AuPd4V (space group Pmmm, No. 47) / r2SCAN / mean Bader basin volume (V): 10.4 Å³ / mean Bader basin volume (Pd): 15.7 Å³ / mean Bader basin volume (Au): 17.2 Å³
InPtZn2 (space group P63/mmc, No. 194) / r2SCAN / mean Bader basin volume (Pt): 22.8 Å³ / mean Bader basin volume (Zn): 14.3 Å³ / mean Bader basin volume (In): 18.4 Å³
AuIrY2 (space group Fm-3m, No. 225) / r2SCAN / mean Bader basin volume (Y): 14.6 Å³ / mean Bader basin volume (Ir): 29.6 Å³ / mean Bader basin volume (Au): 26.8 Å³
AlCo2Pt2Ti2Zn (space group P-4m2, No. 115) / r2SCAN / mean Bader basin volume (Ti): 9.1 Å³ / mean Bader basin volume (Co): 13.9 Å³ / mean Bader basin volume (Pt): 23.6 Å³ / mean Bader basin volume (Zn): 11.6 Å³ / mean Bader basin volume (Al): 5.9 Å³
Pd3Pt2Zn (space group Cmmm, No. 65) / r2SCAN / mean Bader basin volume (Pd): 14.6 Å³ / mean Bader basin volume (Pt): 17.0 Å³ / mean Bader basin volume (Zn): 10.5 Å³
LaO8RbW2 (space group C2/m, No. 12) / r2SCAN / mean Bader basin volume (Rb): 23.8 Å³ / mean Bader basin volume (La): 18.2 Å³ / mean Bader basin volume (W): 9.1 Å³ / mean Bader basin volume (O): 14.5 Å³
Br5KNa4 (space group C2/m, No. 12) / r2SCAN+rVV10 / mean Bader basin volume (K): 20.1 Å³ / mean Bader basin volume (Na): 9.8 Å³ / mean Bader basin volume (Br): 43.1 Å³
La2Rh4Si3Zn (space group P-4m2, No. 115) / r2SCAN / mean Bader basin volume (La): 20.1 Å³ / mean Bader basin volume (Rh): 20.2 Å³ / mean Bader basin volume (Zn): 13.0 Å³ / mean Bader basin volume (Si): 14.4 Å³
LiMn2Na3O6 (space group C2/m, No. 12) / r2SCAN+U / mean Bader basin volume (Na): 7.4 Å³ / mean Bader basin volume (Li): 2.8 Å³ / mean Bader basin volume (Mn): 6.8 Å³ / mean Bader basin volume (O): 13.0 Å³
Pt4Si3Y2Zn (space group P-4m2, No. 115) / r2SCAN / mean Bader basin volume (Y): 14.9 Å³ / mean Bader basin volume (Pt): 23.8 Å³ / mean Bader basin volume (Zn): 12.3 Å³ / mean Bader basin volume (Si): 12.1 Å³
Br4IK5 (space group I4/mmm, No. 139) / r2SCAN+rVV10 / mean Bader basin volume (K): 22.2 Å³ / mean Bader basin volume (I): 57.2 Å³ / mean Bader basin volume (Br): 49.5 Å³
hexagonal O3Pu2 / r2SCAN+U / mean Bader basin volume (Pu): 18.1 Å³ / mean Bader basin volume (O): 13.1 Å³